First-principles data

compound, case, theory, remark, result
gas-phase reaction [YPh3]2 → 2 YPh3, -, r2SCAN-D4//PBE0-D3(BJ), not checked against measurements, dissociation enthalpy at 298 K 285.6 kJ mol⁻¹
gas-phase reaction [Mg(Me-amd)2]2 → 2 Mg(Me-amd)2, "Me-amd: N,N'-dimethylacetamidinato", ωB97M(2)//PBE0-D3(BJ), not checked against measurements, dissociation enthalpy at 298 K 130.8 kJ mol⁻¹
the gas-phase reaction [B(NHMe)3]2 → 2 B(NHMe)3, -, ωB97M-V//PBE0-D3(BJ), not checked against measurements; the dimer is a loose pair, dissociation enthalpy at 298 K 17.3 kJ mol⁻¹; Gibbs free energy of reaction at 298 K and 1 bar -33 kJ mol⁻¹; Gibbs free energy of reaction at 500 K and 1 bar -71 kJ mol⁻¹; Gibbs free energy of reaction at 700 K and 1 bar -109 kJ mol⁻¹
gas-phase reaction [TaBr5]2 → 2 TaBr5, -, PBE0-D3(BJ), not checked against measurements, dissociation enthalpy at 298 K 60.2 kJ mol⁻¹; reaction entropy at 298 K and 1 bar 196 J/(mol K)
gas-phase reaction [ZnHEt]2 → 2 ZnHEt, -, ωB97M-V//PBE0-D3(BJ), not checked against measurements, dissociation enthalpy at 298 K 38.2 kJ mol⁻¹; Gibbs free energy of reaction at 298 K and 1 bar -8 kJ mol⁻¹; Gibbs free energy of reaction at 500 K and 1 bar -45 kJ mol⁻¹; Gibbs free energy of reaction at 700 K and 1 bar -81 kJ mol⁻¹
gas-phase reaction Al2(N(CH3)2)6 → 2 Al(N(CH3)2)3, -, r2SCAN+rVV10//PBE0-D3(BJ), not checked against measurements, enthalpy of dissociation at 298 K 196.7 kJ mol⁻¹
gas-phase reaction [BH2Et]2 → 2 BH2Et, -, PBE0-D3(BJ), not checked against measurements, dissociation enthalpy at 298 K 153.0 kJ mol⁻¹; reaction entropy at 298 K and 1 bar 199 J/(mol K)
gas-phase reaction [Mg(NMe2)2]2 → 2 Mg(NMe2)2, -, ωB97M-V//PBE0-D3(BJ), not checked against measurements, dissociation enthalpy at 298 K 251.0 kJ mol⁻¹; Gibbs free energy of reaction at 298 K and 1 bar 196 kJ mol⁻¹; Gibbs free energy of reaction at 500 K and 1 bar 157 kJ mol⁻¹; Gibbs free energy of reaction at 700 K and 1 bar 119 kJ mol⁻¹
gas-phase reaction [Al(NMe2)3]2 → 2 Al(NMe2)3, -, r2SCAN-D4//PBE0-D3(BJ), not checked against measurements, dissociation enthalpy at 298 K 194.6 kJ mol⁻¹
the gas-phase reaction [ScBr3]2 → 2 ScBr3, -, r2SCAN-D4//PBE0-D3(BJ), not checked against measurements, dissociation enthalpy at 298 K 186.5 kJ mol⁻¹
gas-phase reaction W2O4Cl4 → 2 WO2Cl2, -, r2SCAN-D4//PBE0-D3(BJ), not checked against measurements, enthalpy of dissociation at 298 K 69.0 kJ mol⁻¹
the gas-phase reaction [BeEt2]2 → 2 BeEt2, -, ωB97M-V//PBE0-D3(BJ), not checked against measurements, dissociation enthalpy at 298 K 95.1 kJ mol⁻¹; Gibbs free energy of reaction at 298 K and 1 bar 35 kJ mol⁻¹; Gibbs free energy of reaction at 500 K and 1 bar -7 kJ mol⁻¹; Gibbs free energy of reaction at 700 K and 1 bar -47 kJ mol⁻¹
gas-phase reaction [Al(NH2)3]2 → 2 Al(NH2)3, -, PBE0-D3(BJ), not checked against measurements; a structure keeps a stray imaginary mode, dissociation enthalpy at 298 K 218.9 kJ mol⁻¹; reaction entropy at 298 K and 1 bar 178 J/(mol K)
gas-phase reaction [GaH2(OiPr)]2 → 2 GaH2(OiPr), -, ωB97M-V//PBE0-D3(BJ), not checked against measurements, dissociation enthalpy at 298 K 194.6 kJ mol⁻¹; Gibbs free energy of reaction at 298 K and 1 bar 132 kJ mol⁻¹; Gibbs free energy of reaction at 500 K and 1 bar 88 kJ mol⁻¹; Gibbs free energy of reaction at 700 K and 1 bar 44 kJ mol⁻¹
gas-phase reaction [SrMe2]2 → 2 SrMe2, -, r2SCAN-D4//PBE0-D3(BJ), not checked against measurements, dissociation enthalpy at 298 K 224.1 kJ mol⁻¹
gas-phase reaction [InEt3]2 → 2 InEt3, -, ωB97M-V//PBE0-D3(BJ), the dimer is a loose pair, dissociation enthalpy at 298 K 50.0 kJ mol⁻¹; Gibbs free energy of reaction at 298 K and 1 bar -15 kJ mol⁻¹; Gibbs free energy of reaction at 500 K and 1 bar -59 kJ mol⁻¹; Gibbs free energy of reaction at 700 K and 1 bar -101 kJ mol⁻¹
the gas-phase reaction Mo3F15 → 3 MoF5, -, r2SCAN+rVV10//PBE0-D3(BJ), not checked against measurements; a ground state's spin is unsure, enthalpy of dissociation at 298 K 248.0 kJ mol⁻¹
gas-phase reaction [GaH2(OEt)]2 → 2 GaH2(OEt), -, ωB97M-V//PBE0-D3(BJ), not checked against measurements, dissociation enthalpy at 298 K 191.9 kJ mol⁻¹; Gibbs free energy of reaction at 298 K and 1 bar 131 kJ mol⁻¹; Gibbs free energy of reaction at 500 K and 1 bar 88 kJ mol⁻¹; Gibbs free energy of reaction at 700 K and 1 bar 46 kJ mol⁻¹
the gas-phase reaction [Zr(OiPr)4]2 → 2 Zr(OiPr)4, -, ωB97M-V//PBE0-D3(BJ), not checked against measurements, dissociation enthalpy at 298 K 164.3 kJ mol⁻¹; Gibbs free energy of reaction at 298 K and 1 bar 77 kJ mol⁻¹; Gibbs free energy of reaction at 500 K and 1 bar 19 kJ mol⁻¹; Gibbs free energy of reaction at 700 K and 1 bar -38 kJ mol⁻¹
the gas-phase reaction [AlMe2(vinyl)]2 → 2 AlMe2(vinyl), -, PBE0-D3(BJ), not checked against measurements, dissociation enthalpy at 298 K 125.2 kJ mol⁻¹; reaction entropy at 298 K and 1 bar 222 J/(mol K)
gas-phase reaction [In(SiH3)3]2 → 2 In(SiH3)3, -, r2SCAN-D4//PBE0-D3(BJ), not checked against measurements, dissociation enthalpy at 298 K 81.0 kJ mol⁻¹
gas-phase reaction [SrBr2]2 → 2 SrBr2, -, CCSD(T)//PBE0-D3(BJ), not checked against measurements, dissociation enthalpy at 298 K 237.0 kJ mol⁻¹
gas-phase reaction [GaHMe2]2 → 2 GaHMe2, -, CCSD(T)//PBE0-D3(BJ), not checked against measurements, dissociation enthalpy at 298 K 102.7 kJ mol⁻¹
gas-phase reaction [LaMe3]2 → 2 LaMe3, -, ωB97M(2)//PBE0-D3(BJ), not checked against measurements, dissociation enthalpy at 298 K 236.7 kJ mol⁻¹
gas-phase reaction [GaMe2(OEt)]2 → 2 GaMe2(OEt), -, ωB97M(2)//PBE0-D3(BJ), not checked against measurements, dissociation enthalpy at 298 K 191.9 kJ mol⁻¹
gas-phase reaction [Ge(NMe2)2]2 → 2 Ge(NMe2)2, -, PBE0-D3(BJ), not checked against measurements, dissociation enthalpy at 298 K 80.5 kJ mol⁻¹; reaction entropy at 298 K and 1 bar 204 J/(mol K)
gas-phase reaction [Y(OH)3]2 → 2 Y(OH)3, -, r2SCAN-D4//PBE0-D3(BJ), not checked against measurements, dissociation enthalpy at 298 K 262.0 kJ mol⁻¹
gas-phase reaction W2O2Cl8 → 2 WOCl4, -, rev-vdW-DF2//PBE0-D3(BJ), not checked against measurements, enthalpy of dissociation at 298 K 29.0 kJ mol⁻¹
gas-phase reaction [FeI2]2 → 2 FeI2, -, ωB97M(2)//PBE0-D3(BJ), a ground state's spin is unsure, dissociation enthalpy at 298 K 169.5 kJ mol⁻¹
the gas-phase reaction [BMe2(OEt)]2 → 2 BMe2(OEt), -, ωB97M(2)//PBE0-D3(BJ), not checked against measurements, dissociation enthalpy at 298 K 26.5 kJ mol⁻¹
the gas-phase reaction [Ba(NEt2)2]2 → 2 Ba(NEt2)2, -, ωB97M-V//PBE0-D3(BJ), not checked against measurements, dissociation enthalpy at 298 K 203.0 kJ mol⁻¹; Gibbs free energy of reaction at 298 K and 1 bar 134 kJ mol⁻¹; Gibbs free energy of reaction at 500 K and 1 bar 85 kJ mol⁻¹; Gibbs free energy of reaction at 700 K and 1 bar 37 kJ mol⁻¹
the gas-phase reaction Cu2I2 → 2 CuI, -, r2SCAN-D4//PBE0-D3(BJ), not checked against measurements, enthalpy of dissociation at 298 K 247.0 kJ mol⁻¹